Formula	Symmetry	Theory	Unscreened free-electron (Drude) plasma energy [eV]	Lowest bare plasma energy over all polarisations [eV]	Energy of the lowest-lying plasmon [eV]	LSPR quality factor −ε′/ε″ (λ = 633 nm)	Opaque-surface solar absorptance α_sol [%]	Daylight transmittance of a 10 nm film [%]
AgZnAl2	P4mm	DFT-r2SCAN	9.24	8.15	13.44	0.78	17	12